Al2SiO5 (C2/c) by GGA-PBEsol → shortest distance from Al to another atom 1.790 Å